DFT results

r2SCAN+rVV10 predicts that In3ScTl4Se8 in R-3m has a total magnetic moment per atom of 0.00 μ_B/atom.